Simulation summary

- Ge3Si3N8 in Imm2, B_Ge center (6-fold site), 1 in 6: PBE0 net spin magnetisation per cell 1 Bohr magnetons, highest spin moment of any atom 0.223 Bohr magnetons
- SnHfSi2O8 in I-4m2, V_Si^{0} center (site 1 of 2), 36-atom cell: GGA-PBE net spin magnetisation per cell 4 Bohr magnetons, highest spin moment of any atom 0.702 Bohr magnetons
- Mn3Zn2O8 in P63mc, V_O^{0} center (next to 3 Mn and 1 Zn), 26-atom cell: GGA-PBE (remark: doubtful: the moment doesn't fit the electron count, so bands are partly filled on this k-mesh) net spin magnetisation per cell 19.74 Bohr magnetons, highest spin moment of any atom 2.817 Bohr magnetons
- Cd2MgPAs in P3m1, V_Mg^{0} center, 30-atom cell: GGA-PBEsol net spin magnetisation per cell 0.000 Bohr magnetons, highest spin moment of any atom 0.000 Bohr magnetons